Computed values

At the transition-state theory on HSE06-D3(BJ)//r²SCAN+rVV10 level, the reaction O-H* + HfCl4 → O-HfCl3* + HCl at a full inhibitor layer of butylphosphonic acid (bound by BuPO3H2 + OH* → PC4H10O3* + H2O; 3.4 per nm²) on amorphous TiO2 with 4.1 OH per nm² (1.46 nm² cell, gas at 10 Pa) (remark: not checked against measurements; a surface atom is drawn up, over an unknown barrier; from a constrained structure, not a true saddle; one patch of a glass that a learned potential made; other bonds change too; with estimated vibrations) shows a log10 of net reaction events per site per second at 150 °C, disregarding competing reactions of -26.6, a log10 of net reaction events per site per second at 250 °C, disregarding competing reactions of -19.1 and a log10 of net reaction events per site per second at 350 °C, disregarding competing reactions of -14.1. According to PBEsol ΔSCF on r²SCAN+rVV10 geometries, an N atom (in C2H6N; bonded to 2 C, and to 2 Rh of the surface) of reacted Ta(NMe2)5 (split into C8H24N4Ta (on Rh) and C2H6N (on Rh)) on bare Rh(111) slab (adsorbate coverage of 1.01 per nm²) (remark: its lab check passed, but had no case like this; other products may be lower) has an E<sub>B</sub>(N 1s) (E<sub>F</sub> = 0, calibrated to one experimental line) of 398.69 eV. According to B2GP-PLYP-D3(BJ)//ωB97X-D3(BJ), the gas-phase dissociation MoO(OMe) → MoO + OCH3 (remark: not checked against measurements) has a BDE at 0 K of 4.65 eV. According to DFT-HSE06, Al on W's site in 2H-WS2 [P63/mmc] (with the pure elements as reservoirs) (remark: a hybrid suits this metal reservoir poorly; not checked against measurements) has a formation energy at the VBM for charge state -2 of 4.45 eV. At the r²SCAN+rVV10 level, SiHCl3 adsorbed on Ru(0001), with a full layer of H in fcc hollows (coverage 0.99 per nm², intact) shows a shortest nonbonded distance from Cl of the adsorbed species to Ru of the substrate surface of 3.92 Å, a largest adsorption-induced change in Si-Cl bond length of 0.001 Å and a largest adsorption-induced change in Si-H bond length of 0.001 Å. According to r²SCAN + a Boltzmann-Landauer line model, a polycrystalline CsCl-type IrAl interconnect line with a 1 nm nonconducting liner (trench aspect ratio (depth:width) of 2, 295 K, walls fully diffuse, grain size = linewidth) (remark: not checked against measurements; some of the line model's inputs missed their lab checks; the comparison may favor copper; the functionals differ widely on the bulk resistivity; the grain boundaries' resistance may not be converged) has a R<sub>line</sub>/R_Cu (2 nm liner) in a 10 nm wide trench of 8.01, a R<sub>line</sub>/R_Cu (2 nm liner) in a 20 nm wide trench of 9.48 and a R<sub>line</sub>/R_Cu (2 nm liner) in a 50 nm wide trench of 8.02. At the r²SCAN+rVV10 level, a free-standing (011) film of 8 cation layers cut from polar orthorhombic (Pca21) HfO2 (polar axis c, with 1 H2O taken up on each face per 37 Å² cell) (remark: not checked against measurements) shows a mean Bader charge of the cations in cation layer 7 from the face the polarization points toward of 2.65 e and a mean Bader charge of the cations in cation layer 8 from the face the polarization points toward of 2.64 e. At the DFT-HSE06 level, Al at an interstitial site in cristobalite-like germanium diselenide [I-42d, #122] (remark: this charge state isn't settled) shows a nearest-neighbor Al-Se distance (charge state +3) of 2.45 Å, a nearest-neighbor Al-Se distance (charge state +2) of 2.36 Å, a nearest-neighbor Al-Se distance (charge state +1) of 2.41 Å, a nearest-neighbor Al-Se distance (charge state 0) of 2.38 Å, a nearest-neighbor Al-Se distance (charge state -1) of 2.28 Å and a nearest-neighbor Al-Se distance (charge state -2) of 2.31 Å. According to HSE06 on r²SCAN+rVV10 geometries, a free-standing (001) film of 6 cation layers cut from monoclinic (P21/c) Hf0.5Zr0.5O2 (Hf and Zr in alternate planes, with 2 H2O taken up on each face per 27 Å² cell) (remark: the same calculation in r2SCAN+rVV10 missed its lab check) has a surface energy γ (mean of both faces, relative to the crystal and free H2O at 0 K) of 0.0 J/m² and an integral adsorption energy per H<sub>2</sub>O, starting from the uncovered film (negative for exothermic uptake) of -1.259 eV. According to LAK on r²SCAN geometries, an O atom (bonded to 1 In and 3 Zn; 3.83 Å from the defect) at interstitial H (charge +1; as a hydroxyl; nearest metals Zn at 2.3 Å, Ga at 2.5 Å, Zn at 2.5 Å, In at 2.6 Å and Zn at 2.9 Å) in amorphous oxide with a metal composition of In:Ga:Zn = 1:1:4 (remark: such values missed their lab check; a learned potential made the glass; includes a lasting rearrangement of the glass) has a NQCC C_Q for ¹⁷O of 1.73 MHz. According to HSE06//r²SCAN+rVV10, the removal of one surface atom as ZnBr2(g) on hydroxylated wurtzite ZnO(0001) with 5.6 bridging OH per nm², in which 5.5 OH per nm² have been swapped for Br (1.08 nm² supercell) (remark: not checked against measurements; an upper bound; the polar slab has an unscreened field) has a lowest-energy removal cost among the sites examined, any ligands taken off the surface of 2.78 eV. According to ωB97M-V//ωB97X-D3(BJ), the gas-phase dissociative ionization e⁻ + PCl2(SMe) → PCl(SMe)⁺ + Cl + 2 e⁻ (remark: not checked against measurements) has a thermodynamic threshold energy at 0 K of 10.79 eV. At the optB88-vdW//rev-vdW-DF2 level, the reaction Co(tmeda)Cl2* → CoCl2* + tmeda* on Co/Si-terminated CoSi(100) (tmeda: tetramethylethylenediamine) (remark: the same calculation in rev-vdW-DF2 missed its lab check; no saddle, and the path may rise further) shows a peak energy of the proposed reaction pathway with respect to the adsorbed reactant of 0.10 eV and an apparent barrier along the proposed path, referenced to the gas-phase reactant of -3.56 eV. According to DFT-r2SCAN, a Ga atom (bonded to 4 O; 3.32 Å from the defect) at interstitial H (charge -1; as H on metal; nearest metals In at 1.9 Å, In at 2.0 Å, Ga at 3.2 Å, Ga at 3.3 Å and In at 3.3 Å) in amorphous In-Ga-Zn oxide (In:Ga:Zn = 2:1:1) (remark: such values missed their lab check; a learned potential made the glass; usually not the lowest form at this charge) has a nuclear quadrupole coupling constant C_Q of ⁷¹Ga of -8.1 MHz and an electric field gradient asymmetry parameter of 0.58. At the PBEsol + Boltzmann transport with a constant mean free path level, orthorhombic chromium tetraboride [Pnnm, #58] (relaxed using the r2SCAN functional, c the shortest axis and b the longest) (remark: the same calculation in r2SCAN missed its lab check; so anisotropic that a polycrystal's value can lie far from the mean) shows an ordinary R<sub>H</sub> at 295 K (H ∥ a, low-field limit, negative if electron-like) of -2.33 ×10⁻¹⁰ m³/C, a 295 K ordinary Hall coeff. (low field, B along b, − for electrons, + for holes) of -16.9 ×10⁻¹⁰ m³/C, a weak-field ordinary Hall constant at 295 K for a c-axis field (positive if hole-like) of 4.23 ×10⁻¹⁰ m³/C and an ordinary Hall effect (OHE) coefficient averaged over orientations at 295 K (weak field, negative for electrons) of -5.01 ×10⁻¹⁰ m³/C. At the PBEsol + Boltzmann transport with a constant mean free path level, monoclinic scandium nickel silicide Sc<sub>3</sub>NiSi<sub>3</sub> [C2/m, #12] (at the r2SCAN equilibrium geometry, lattice constants ordered b < a < c) (remark: not checked against measurements) shows a three-axis average of the transverse orbital MR at a field-mean free path product of 100 T nm of 2.1 %, a three-axis average of the transverse orbital MR at a field-mean free path product of 1000 T nm of 47 %, a longitudinal orbital MR ratio [ρ(B) − ρ(0)]/ρ(0) at Bℓ = 100 T nm, three-axis mean of 1.2 % and a longitudinal orbital MR ratio [ρ(B) − ρ(0)]/ρ(0) at Bℓ = 1000 T nm, three-axis mean of 28 %.